Simulation summary

transition-state theory on r2SCAN+rVV10 predicts that one He atom in amorphous TiSi2O6 (at one cell's bottleneck, in a ring of 3 Ti, 4 Si and 7 O atoms, centred 2.07 Å from the nearest atom of the undisturbed glass, closest contact He to O 2.25 Å) (remark: not checked against measurements; a learned potential made the glass; uncertain by an order of magnitude or more; a real film may be far more permeable) has a decadic logarithm of the gas permeability coefficient in mol·m⁻¹·s⁻¹·Pa⁻¹ for that cell at infinite dilution and 25 °C of -17.8, a decadic logarithm of the gas permeability coefficient in mol·m⁻¹·s⁻¹·Pa⁻¹ for that cell at infinite dilution and 200 °C of -16.1, a decadic logarithm of the gas permeability coefficient in mol·m⁻¹·s⁻¹·Pa⁻¹ for that cell at infinite dilution and 400 °C of -15.2 and a decadic logarithm of the gas permeability coefficient in mol·m⁻¹·s⁻¹·Pa⁻¹ for that cell at infinite dilution and 900 °C of -14.2.
transition-state theory on r2SCAN+rVV10 predicts that one He atom in a-Sc₂O₃ (at one cell's bottleneck, in a ring of 3 Sc and 3 O atoms, centred 1.82 Å from the nearest atom of the undisturbed glass, closest contact He to O 2.01 Å) (remark: not checked against measurements; a learned potential made the glass; uncertain by an order of magnitude or more; a real film may be far more permeable) has a decadic logarithm of the gas permeability coefficient in mol·m⁻¹·s⁻¹·Pa⁻¹ for that cell at infinite dilution and 25 °C of -42.9, a decadic logarithm of the gas permeability coefficient in mol·m⁻¹·s⁻¹·Pa⁻¹ for that cell at infinite dilution and 200 °C of -32.1 and a decadic logarithm of the gas permeability coefficient in mol·m⁻¹·s⁻¹·Pa⁻¹ for that cell at infinite dilution and 400 °C of -26.6.